{"compound": "Y3Al5", "space_group": "Cmcm", "method": "DFT-r2SCAN", "bulk modulus [GPa]": 71}